First-principles data

r²SCAN molecular dynamics gives one impact of a neutral 50 eV Ar atom on rearranged form of amorphous Al2O3 with F (incident along the normal, on a line that passes 0.41 Å from Al 1.6 Å below the top and 1.94 Å from O 0.8 Å below the top, slab at 0 K) (remark: one trajectory, not a mean; a learned potential made the glass) a final kinetic energy Ek of the atoms left behind after a 530 fs simulation of 7.19 eV, a ΔE_pot at end of run (530 fs) of 7.12 eV and an energy dissipated by the damping representing the surrounding solid by the end of the 530 fs run of 33.48 eV.
r²SCAN molecular dynamics predicts that one impact of a neutral 15 eV Ar atom on bare TiN(100) (incident along the normal, aimed at a point 0.1 Å from the highest atom, which is N, on a line that passes 0.10 Å from N at the top and 0.10 Å from Ti 2.2 Å below the top, slab at 0 K) (remark: one trajectory, not a mean) has a final kinetic energy Ek of the atoms left behind after a 204 fs simulation of 3.28 eV, a ΔE_pot at end of run (204 fs) of 4.91 eV and an energy dissipated by the damping representing the surrounding solid by the end of the 204 fs run of 2.07 eV.
r²SCAN molecular dynamics gives one impact of a neutral 15 eV Ar atom on (2×1)-reconstructed silicon (100) surface with one hydrogen atom bonded to each dimer atom (θi = 0°, b = 1.92 Å from Si at −1.2 Å and 0.14 Å from Si at −2.5 Å relative to the top, T_slab = 0 K) (remark: one trajectory, not a mean) a final kinetic energy Ek of the atoms left behind after a 561 fs simulation of 4.23 eV, a ΔE_pot at end of run (561 fs) of 5.76 eV and an energy dissipated by the damping representing the surrounding solid by the end of the 561 fs run of 4.52 eV.